Computed values

When SiH2Cl2* → SiHCl2* + H* over Si-terminated CoSi2(111) in the presence of 3.4 acetylacetonate (acac) per nm² (1.49 nm² cell, acac: acetylacetonate) is calculated with RPBE//rev-vdW-DF2 (remark: the layer has a lower arrangement that the search missed; the surface itself rearranges; counts from the reactant's rearranged layer; the top may be too high, as its layer is in a higher form than the reactant's), the apparent activation energy relative to the gas-phase reactant is 2.35 eV.
We ran RPBE//rev-vdW-DF2 on the splitting of surface-bound SiCl4 into adsorbed SiCl3 and one chlorine adatom on the silicon-terminated (110) face of Mo3Si precovered with 8.9 carbon atoms per square nanometer (surface cell area 1.35 nm²) (remark: the surface itself rearranges; may include a further rebuilding of the surface; a lower path may have been missed) and found that its apparent activation energy relative to the gas-phase reactant is 1.12 eV.
When the reaction Ir(MeCp)(cod)* → Ir(cyclo[C(CH2)CHCHCHCH])(cod)* + H* on Ir(211) precovered with 7.7 CO per nm² (1.82 nm² cell, cod: 1,5-cyclooctadiene) is calculated with rev-vdW-DF2 (remark: this method missed its lab check on clean surfaces' barriers; any barrier to entering the layer is left out), the apparent activation energy relative to the gas-phase reactant is -0.81 eV.
We ran rev-vdW-DF2 on the loss of one H atom from adsorbed CH3CH2OH to the Mo(110) surface, leaving CH2CH2OH* and H*, at a C6H6 precoverage of 1.7 per nm² (surface cell area 1.75 nm²) (remark: this method missed its lab check on clean surfaces' barriers; any barrier to entering the layer is left out) and found that its apparent activation energy relative to the gas-phase reactant is -0.07 eV.
We ran rev-vdW-DF2 on the reaction Ni(dmap)2* → Ni(CH3N(CH3)CH2C(CH3)O)(dmap)* + H* on Ni/Si-terminated NiSi(111) precovered with 3.9 I per nm² (1.54 nm² cell, dmap: 1-dimethylamino-2-propoxide) (remark: this method missed its lab check on clean surfaces' barriers; the saddle has no imaginary mode on a rigid slab; any barrier to entering the layer is left out) and found that its apparent activation energy relative to the gas-phase reactant is -1.66 eV.
We ran optB88-vdW//rev-vdW-DF2 on the reaction HCOOH* → HCOO* + H* on Rh(211) precovered with 1.7 acac per nm² (1.78 nm² cell, acac: acetylacetonate) (remark: the same calculation in rev-vdW-DF2 missed its lab check on clean surfaces' barriers; any barrier to entering the layer is left out) and found that its apparent activation energy relative to the gas-phase reactant is -0.71 eV.
We ran optB88-vdW//rev-vdW-DF2 on the reaction NiCp(NO)* → Ni(Cp)* + NO* on Ni-terminated δ-Ni2Si(100) (axes b < a < c) precovered with 13.4 Si per nm² (surface cell area 1.05 nm²) (remark: the same calculation in rev-vdW-DF2 missed its lab check on clean surfaces' barriers) and found that its apparent activation energy relative to the gas-phase reactant is -2.30 eV.
When the reaction Ru(CH2CHCHCH2)(PhEt)* → Ru(PhEt)* + CH2CHCHCH2* on Ru(0001) precovered with 1.3 PhEt per nm² (1.59 nm² cell, PhEt: ethylbenzene) is calculated with optB88-vdW//rev-vdW-DF2 (remark: the same calculation in rev-vdW-DF2 missed its lab check on clean surfaces' barriers; the barrier may be far too high, as the path may not begin at the reactant's lowest pose; DFT didn't follow the whole path), the apparent activation energy relative to the gas-phase reactant is -2.14 eV and the coverage-induced shift of the transition-state energy from its clean-surface value, both relative to the gas phase is 0.52 eV.
We ran rev-vdW-DF2 on the reaction AlCl3* → AlCl2* + Cl* on Al-terminated RuAl(100) precovered with 5.6 Cl per nm² (surface cell area 1.07 nm²) (remark: this method missed its lab check on clean surfaces' barriers; the saddle has no imaginary mode on a rigid slab; the search may have missed a lower arrangement of the layer; any barrier to entering the layer is left out) and found that its apparent activation energy relative to the gas-phase reactant is -1.49 eV.
When the reaction SiH3N(CH3)2* → SiH2N(CH3)2* + H* on Si-terminated IrSi(011) (axes b < a < c) precovered with 2.5 CH2CHCH2 per nm² (surface cell area 1.57 nm²) is calculated with r2SCAN+rVV10//rev-vdW-DF2 (remark: the same calculation in rev-vdW-DF2 missed its lab check on clean surfaces' barriers; the layer rearranges into a higher form than its reference, and a lower one may exist; any barrier to entering the layer is left out), the apparent activation energy relative to the gas-phase reactant is -0.38 eV.
When the formation of ScCl2* and Cl* from ScCl3* on the Al/Sc-terminated Al3Sc(111) slab with CH3 preadsorbed at a surface density of 8.6 nm⁻² (surface cell area 1.16 nm²) is calculated with optB88-vdW//rev-vdW-DF2 (remark: the same calculation in rev-vdW-DF2 missed its lab check on clean surfaces' barriers; any barrier to entering the layer is left out; only an estimate, as no saddle converged), the apparent activation energy relative to the gas-phase reactant is 0.08 eV.
When the reaction Al(CH3CH(CH2)CH3)2(acac)* → Al(CH3CH(CH2)CH3)2* + acac* on Al/Cu-terminated θ-CuAl2(101) (acac: acetylacetonate) is calculated with RPBE//rev-vdW-DF2 (remark: the top lies below the separated reactants or products), the apparent activation energy relative to the gas-phase reactant is 0.83 eV.
We ran RPBE//rev-vdW-DF2 on the surface reaction cyclo[CH2CH2CH2CH2CH2CH2]* -> cyclo[CH2CH2CH2CH2CH2CH]* + H* on the (110) face of tetragonal MoSi2, Mo/Si-terminated and found that its apparent activation energy relative to the gas-phase reactant is 1.38 eV.
We ran RPBE//rev-vdW-DF2 on decomposition of AlCl3* to AlCl2* + Cl* on Al/Ni-terminated NiAl(110) preloaded with 3.7 (Cp)/nm² (surface cell area 1.64 nm²) (remark: the saddle has no imaginary mode on a rigid slab; any barrier to entering the layer is left out) and found that its apparent activation energy relative to the gas-phase reactant is 1.60 eV.
We ran rev-vdW-DF2 on the reaction SiH2I2* → SiH2I* + I* on Si-terminated TaSi2(10-12) precovered with 7.9 CH3 per nm² (surface cell area 1.53 nm²) (remark: this method missed its lab check on clean surfaces' barriers; the layer has a lower arrangement that the search missed; the surface itself rearranges; a lower path, on which other bonds change too, may exist; the barrier may be too low, as DFT didn't follow the whole path) and found that its apparent activation energy relative to the gas-phase reactant is 1.56 eV.
We ran r2SCAN+rVV10//rev-vdW-DF2 on the splitting of surface-bound SiHCl3 into adsorbed SiCl3 and one hydrogen adatom on the silicon-terminated (10-12) face of NbSi2 precovered with 16.3 fluorine atoms per square nanometer (surface cell area 1.53 nm²) (remark: the same calculation in rev-vdW-DF2 missed its lab check on clean surfaces' barriers; the layer has a lower arrangement that the search missed; the barrier may be too high, as the path starts above the reactants' lowest state; the surface itself rearranges; the layer rearranges into a higher form than its reference, and a lower one may exist; may include a further rebuilding of the surface) and found that its apparent activation energy relative to the gas-phase reactant is 3.14 eV.
We ran optB88-vdW//rev-vdW-DF2 on the reaction CoCp(CO)2* → Co(cyclo[CCHCHCHCH])(CO)2* + H* on Co/Si-terminated CoSi(100) precovered with 14.1 Si per nm² (1.56 nm² cell) (remark: the same calculation in rev-vdW-DF2 missed its lab check on clean surfaces' barriers; the barrier may be too high, as the path starts above the reactants' lowest state; the surface itself rearranges) and found that its apparent activation energy relative to the gas-phase reactant is 0.02 eV.
When the reaction NiCl2* → NiCl* + Cl* on Si-terminated NiSi2(111) precovered with 8.7 Cl per nm² (surface cell area 1.15 nm²) is calculated with RPBE//rev-vdW-DF2 (remark: the saddle has no imaginary mode on a rigid slab; the surface itself rearranges; any barrier to entering the layer is left out), the apparent activation energy relative to the gas-phase reactant is 1.81 eV.
We ran RPBE//rev-vdW-DF2 on the reaction Al(iPr-amd)(C2H5)2* → Al(C2H5)2* + iPr-amd* on Al/Cu-terminated η2-CuAl(001) (axes b < c < a) (iPr-amd: N,N'-diisopropylacetamidinate) (remark: the top lies below the separated reactants or products) and found that its apparent activation energy relative to the gas-phase reactant is 1.03 eV.
When the reaction HCl* → Cl* + H* on Ru/Si-terminated CsCl-type RuSi(110) precovered with 3.1 Cl per nm² (surface cell area 0.97 nm²) is calculated with r2SCAN+rVV10//rev-vdW-DF2 (remark: the same calculation in rev-vdW-DF2 missed its lab check on clean surfaces' barriers; any barrier to entering the layer is left out), the apparent activation energy relative to the gas-phase reactant is -0.23 eV.
We ran optB88-vdW//rev-vdW-DF2 on the reaction H2* → 2 H* on Al-terminated γ-TiAl(110) precovered with 11.0 Cl per nm² (surface cell area 1.37 nm²) (remark: the same calculation in rev-vdW-DF2 missed its lab check on clean surfaces' barriers; the layer has a lower arrangement that the search missed; the barrier may be too high, as the path starts above the reactants' lowest state; the surface itself rearranges; counts from the reactant's rearranged layer; the top may be too high, as its layer is in a higher form than the reactant's; may include a further rebuilding of the surface; the layer is metastable; the saddle is mainly another motion than the bond's breaking) and found that its apparent activation energy relative to the gas-phase reactant is 1.69 eV.
We ran RPBE//rev-vdW-DF2 on the surface reaction Si3H8_ad → SiH3SiHSiH3_ad + H_ad on Si-terminated WSi2(112) (tetragonal phase) in the presence of 6.4 coadsorbed Br per nm² (surface cell area 1.24 nm²) (remark: the layer has a lower arrangement that the search missed; the surface itself rearranges; the layer rearranges into a higher form than its reference, and a lower one may exist) and found that its apparent activation energy relative to the gas-phase reactant is 2.34 eV and its coverage-induced shift of the transition-state energy from its clean-surface value, both relative to the gas phase is 1.64 eV.